## TlLaSe2 (R-3m)
G0W0 with spin-orbit coupling results
calculated band gap: 2.39 eV

## orthorhombic Y2HfO5 (Pnma)
DD-r2SCANH with spin-orbit coupling results
calculated band gap: 5.56 eV